DD-PBE0 on HSE06 geometries gives S at the O position (SO) in bixbyite In2O3 (charge +1, spin 1/2, about C1 symmetry, nucleus: In with 5 O at 2.08 to 2.34 Å and 1 S at 2.36 Å, 2.36 Å from the atom with the most spin) (remark: this charge is never the stable one) a quadrupole coupling eQVzz/h of ¹¹⁵In of -207 MHz and a net spin on the atom (in its Voronoi cell) of -0.001 electrons.
r2SCAN on HSE06 geometries gives Ga on Zn's site next to Zn on Ga's site in InGaZnO4 (P2/m) (Ga and Zn ordered in rows, charge +1, spin 1/2, about C1 symmetry, nucleus: In with 6 O at 2.15 to 2.21 Å, 4.68 Å from the atom with the most spin) a quadrupole coupling eQVzz/h of ¹¹⁵In of 135 MHz and a net spin on the atom (in its Voronoi cell) of 0.000 electrons.